DFT results

Within r²SCAN, an In atom (bonded to 4 O; 3.84 Å from the defect) at an O vacancy (charge 0; the missing O was bonded to 3 In; nearest metals In at 1.7 Å, In at 1.9 Å, In at 2.3 Å, In at 3.1 Å and Ga at 3.3 Å) in amorphous phase of In-Ga-Zn-O with 2:1:1 cation stoichiometry (remark: such values missed their lab check, which had only other elements; a learned potential made the glass) is found to have a C_Q (e²qQ/h) of ¹¹⁵In of 161 MHz and a η (EFG) of 0.26.
Within r2SCAN+rVV10//rev-vdW-DF2, the reaction chd* → cyclo[CH2CHCHCHCHCH]* + H* on Si-terminated tetragonal WSi2(112) (chd: 1,3-cyclohexadiene) (remark: the same calculation in rev-vdW-DF2 missed its lab check) is found to have an activation barrier relative to the adsorbed reactant of 1.50 eV and an ETS − E(gas-phase reactant) of -0.82 eV.
Within ωB97M-V without VV10//ωB97X-D3(BJ), gaseous Ir(acac)(CO)2 (name: (acetylacetonato)dicarbonyliridium) (remark: not checked against measurements) is found to have an isotropic static electronic polarizability of 20.7 Å³.
Within a collision-limit estimate on ωB97M-V//PBE0-D3(BJ), the gas-phase reaction Cr(OAc)3 → Cr(OAc)2 + OAc (remark: not checked against measurements) is found to have a log10 of an upper bound on the high-pressure rate constant in s⁻¹ at 200 °C of -18.7, a log10 of an upper bound on the high-pressure rate constant in s⁻¹ at 300 °C of -12.0 and a log10 of an upper bound on the high-pressure rate constant in s⁻¹ at 400 °C of -7.3.
Within scalar-relativistic ωB97M-V, an isolated pair of neutral Kr and Tl atoms (lowest electronic state found, relative to the separate atoms) (remark: not checked against measurements; lacks spin-orbit coupling, which matters here) is found to have a pair interaction energy at an interatomic distance of 3 Å of 0.147 eV, a pair interaction energy at an interatomic distance of 3.25 Å of 0.019 eV and a pair interaction energy at an interatomic distance of 3.5 Å of -0.025 eV.
Within HSE06-D3(BJ)//r2SCAN+rVV10, the reaction [C6H6N]* + MoCl5 → Cl* + [C6H6N]MoCl4 at a full inhibitor layer of aniline (bound by aniline + OH* → C6H6N* + H2O; 2.7 per nm²), less one molecule per cell, on OH-terminated amorphous TiO2 (4.1 OH nm⁻²) (A = 1.46 nm² per cell) (remark: not checked against measurements; from a constrained structure, not a true saddle; one patch of a glass that a learned potential made; the products lie above the transition state) is found to have a transition-state energy referenced to the reactants at infinite separation of -1.90 eV.
The etch step (*Si)SiCl3 + Cl(g) → *Si• + SiCl4(g) (Cl• breaking the last Si-Si back bond; once the site has reacted with 2 HCl) on mono-H-terminated Si(100)-(2×1) (one H bonded to each dimer atom) (surface area of 1.18 nm² per cell) was studied in rev-vdW-DF2//r2SCAN+rVV10 (remark: not checked against measurements; without the halogen atom's spin-orbit coupling), where its reaction energy ΔE = E(separated products) − E(separated reactants) equals -2.17 eV.
As_Si-N_i in 4H-CSi (4H polytype, charge +1, spin 1/2, on the quasi-cubic site of Si, about C1 symmetry, nucleus: C with 4 Si at 1.86 to 1.89 Å, 2.81 Å from the atom with the most spin) was studied in DD-PBE0 on HSE06 geometries, where its A_iso(¹³C) equals 16.6 MHz, its ¹³C anisotropic hyperfine parameter b (A∥ = a + 2b) equals 3.16 MHz and its site spin magnetisation (Voronoi-cell integration) equals 0.028 electrons.
Within optB88-vdW//rev-vdW-DF2, the HI(a) → H(a) + I(a) dissociation step on the Al/Co-terminated CoAl(110) facet (remark: not checked against measurements) is found to have a ΔE of reaction with adsorbates at infinite separation of -2.19 eV.
Within transition-state theory on PBEsol with r2SCAN+rVV10's prefactor, a single Rh adatom supported on a MoS2 monolayer sheet (remark: the same calculation in r2SCAN+rVV10 missed its lab check on barriers) is found to have a rate constant k_hop(25 °C) per path, easiest direction of 0.012 s⁻¹, a rate constant k_hop(100 °C) per path, easiest direction of 10 s⁻¹, a rate constant k_hop(250 °C) per path, easiest direction of 24000 s⁻¹ and a rate constant k_hop(400 °C) per path, easiest direction of 1.7e+06 s⁻¹.
Within harmonic transition-state theory on RPBE//rev-vdW-DF2, the reaction Ir(EtCp)(cod)* → Ir(cyclo[CCH2CH2CHCHCH2CH2CH])(EtCp)* + H* on Ir(111) precovered with 5.6 NH per nm² (1.61 nm² cell, cod: 1,5-cyclooctadiene) (remark: the layer has a lower arrangement that the search missed; the layer rearranges into a higher form than its reference, and a lower one may exist; the search may have missed a lower arrangement of the layer; any barrier to entering the layer is left out; may be too fast, as any rise to the separated fragments isn't counted) is found to have a log10 of the reactive uptake coefficient at 300 °C, excluding site blocking by the layer of -25.9.
Within r2SCAN+rVV10, wurtzite Al0.83Sc0.17N with In on 2.08% of the cation sites (stress-free, one quasi-random Al39Sc8InN48 cell, single domain) (remark: not checked against measurements) is found to have an elastic stiffness constant C11 of 347 GPa, an elastic stiffness constant C12 of 144 GPa, an elastic stiffness constant C13 of 125 GPa, an elastic stiffness constant C33 of 289 GPa and an elastic stiffness constant C44 of 106 GPa.
A self-supporting film (orientation (110), thickness 2.95 nm) of AlRu (space group Pm-3m) (14-atomic-layer slab, ordered O adsorption on the top side at a coverage of 7.9 × 10¹⁴ atoms/cm²) was studied in RPBE on rescaled r2SCAN geometries (remark: functionals differ widely on its moments), where its Fermi-level DOS normalized per conductor atom equals 0.874 states/(eV atom).
the reaction CH2CHCHCH2O* → CH2CHCHCH2* + O* on Ru(10-11) was studied in RPBE//rev-vdW-DF2 (remark: not checked against measurements), where its ΔE of reaction with adsorbates at infinite separation equals -0.81 eV.
A self-supporting film (orientation (111), thickness 2.97 nm) of Nb (space group Im-3m) (31 monolayers, 300 K, transport along [10-1], projected onto atomic spheres) was studied in r²SCAN (remark: a slightly lower magnetic state may exist), where its fraction of the ballistic conductance carried by layer 7 from the top equals 3.4 %, its fraction of the ballistic conductance carried by layer 8 from the top equals 3.4 %, its fraction of the ballistic conductance carried by layer 9 from the top equals 3.6 %, its fraction of the ballistic conductance carried by layer 10 from the top equals 3.7 %, its fraction of the ballistic conductance carried by layer 11 from the top equals 3.7 % and its fraction of the ballistic conductance carried by layer 12 from the top equals 3.6 %.
NP-LaPdSn (at the r2SCAN equilibrium geometry, lattice constants ordered b < a < c) was studied in r2SCAN + SOC, where its ρλ along the a axis at constant λ equals 25.6 ×10⁻¹⁶ Ω m², its ρ₀λ product along b (constant mean free path approximation) equals 15.1 ×10⁻¹⁶ Ω m², its ρλ along the c axis at constant λ equals 27.0 ×10⁻¹⁶ Ω m² and its ρλ product (constant mean free path, from the direction-averaged conductivity) equals 21.0 ×10⁻¹⁶ Ω m².